DFT results

r2SCAN+U run on Ruddlesden-Popper Sr3Fe2O6, element: F finished: calculated electronic band gap with the voids filled by F atoms = 0.00 eV